DFT-r2SCAN gives a neutral W-on-Hf antisite in Hf2WGa2 (space group P4/mbm) (30-atom cell) a mean outward relaxation of the nearest neighbours around the defect of -0.045 Å and a greatest distance moved by any host atom of 0.075 Å.
DFT-HSE06 predicts that trigonal K<sub>2</sub>CsAt<sub>3</sub> (10-10) (space group P-3m1, #164) (18.1 Å thick film) has a theoretical energy band gap of 3.01 eV.
DFT-HSE06 gives As substituting for Se in Pb3S2Se (space group C2/c) (1 in 6) (remark: doubtful) a substitution energy E<sub>sub</sub> of 1.88 eV.
r²SCAN+rVV10 predicts that tetragonal In<sub>2</sub>Ni<sub>4</sub>Sr (space group I4/mcm, #140) has an electronic density of states near the Fermi level (within about 0.4 eV) of 0.868 states/eV per atom.
DFT-PBEsol predicts that a neutral vacant F site (Va<sub>F</sub>) (next to 2 Ca) in tetragonal AgCaRb<sub>2</sub>F<sub>6</sub> (space group P4/mmm, #123) (30-atom host supercell) has a mean outward relaxation of the nearest neighbours around the defect of 0.117 Å and a greatest distance moved by any host atom of 0.588 Å.
HSE12 predicts that the (11-20) surface of BaSnO3 (space group R-3) (8.5 Å film) has a theoretical energy band gap of 4.39 eV. In experiments on bulk BaSnO3 (perovskite, Pm-3m), the band gap is 3.1 eV.
DD-RSH-CAM predicts that Te substituting for Mg (Te<sub>Mg</sub>) in pyrite-type magnesium peroxide (substitution level 1/16) has a theoretical energy gap between occupied and unoccupied states of 2.340 eV, a net μ<sub>spin</sub> per cell of 2 μB and a maximum spin magnetic moment on a single atom of 0.373 μB.
DFT-r2SCAN predicts that hexagonal Pd<sub>3</sub>C (space group P6<sub>3</sub>22, #182) has a heat of formation of 0.15 eV/atom.
DFT-HSE06 predicts that hexagonal InAuZr (11-20) (space group P6<sub>3</sub>mc, #186) (9.1 Å thick film) has a theoretical energy band gap of 0.00 eV.
DFT-HSE06 predicts that orthorhombic IrRe<sub>3</sub>Ta<sub>4</sub> (space group Pmmm, #47) has a bulk modulus B<sub>0</sub> of 304 GPa.
DFT-r2SCAN predicts that CsCd2BO3Cl2 (space group R32) has a heat of formation of -1.88 eV/atom.
DFT (LDA) predicts that a (100)-cut slab of TaSiP (about 8 Å thick, orientation given in the ordered crystal's axes, with tungsten in place of the outermost tantalum) has an electron work function of 5.00 eV.